Crystal	Symmetry	System	Method	Remark	Result
Zr<sub>4</sub>C<sub>2</sub>SbS	P-6m2	Vac<sub>Zr</sub><sup>0</sup> (site 2 of 2), calculated in a cell of 32 atoms	r2SCAN	-	density of states within about 0.4 eV of the Fermi energy 0.363 states/eV per atom
Sc4Al3N7	R3m	Se substituting for N (site 3 of 7), 14.3% Se	TASK	-	calculated ε(lowest unoccupied) − ε(highest occupied) 0.000 eV
MgY<sub>2</sub>Se<sub>3</sub>	-	(001)-cut slab, around 9 Å in thickness, indices relative to the ordered structure's axes, outermost Y exchanged for Sc	PBEsol	-	⟨d<sub>NN</sub>⟩ 2.673 Å; thickness d from the bottommost to the topmost atom 5.573 Å; substituent–host NN distance in the slab 2.559 Å
CuAuInAlTe4	C2	-	HSE06	-	unit-cell edge length a 8.800 Å; unit cell dimension b 12.50 Å; c-axis length 6.222 Å; mass per unit volume 6.263 g/cm^3; ⟨d<sub>NN</sub>⟩ 2.649 Å; average distance between Cu and its 4 nearest neighbours 2.596 Å
PdZrWSe<sub>6</sub>	Cm	2D sheet, N = 2 layers	HSEsol	-	calculated E<sub>gap</sub> 0.00 eV
Zr2AgZn6	P6/mmm	(11-20) surface, 7.6 Å film	vdW-DF3-opt2	-	density of states within about 0.2 eV of the Fermi energy 0.753 states/eV per atom
ScV<sub>2</sub>AlO<sub>6</sub>	R3	-	r2SCAN+rVV10	-	degree of spin polarisation around E<sub>F</sub> 100 %
Cr2Pd2C	-	(10-11) film, about 7 Å thick (on the ordered crystal's own axes), with Fe for the outermost Cr	HSE06	-	calculated E<sub>gap</sub> 0.00 eV
Pt2GaSi	P21/m	-	LDA	-	density of states within about 0.2 eV of the Fermi energy 0.236 states/eV per atom
YPd3Al2	P63/mmc	neutral Pd vacancy (4-fold site), 36-atom cell, from the pure elements	r2SCAN	-	E<sub>f</sub> 2.17 eV
β-Tm<sub>2</sub>Si<sub>2</sub>O<sub>7</sub>	-	-	TASK	not the ground state	maximum site-projected spin moment 1.874 Bohr magnetons
CsGaSe<sub>2</sub>	C2/c	Vac<sub>Se</sub><sup>0</sup>, calculated in a cell of 32 atoms	Hartree-Fock	-	calculated width of the largest electronic gap close to E<sub>F</sub> 8.133 eV; calculated ε(lowest unoccupied) − ε(highest occupied) 8.133 eV
Ti<sub>2</sub>CrAg	P4/mmm	-	r2SCAN	-	mean atomic volume 15.4 Å3/atom
MgCeSn<sub>2</sub>(1 0 0)	I-42m	8.2 Å thick film	PBEsol	-	⟨d<sub>NN</sub>⟩ 2.982 Å; separation of the film's two opposite outermost atomic planes 7.233 Å; closest atom–atom distance 2.896 Å
SnGe<sub>3</sub>Si<sub>6</sub>	I-4m2	B<sub>Si</sub> (next to 2 Ge and 2 Si), site fraction 1/30	r2SCAN+rVV10	doubtful	ΔE<sub>sub</sub> 0.80 eV
CuHg<sub>2</sub>InSe<sub>4</sub>(0 1 0)	Cm	8.4 Å thick film	PBEsol+D3	-	calculated E<sub>gap</sub> 0.72 eV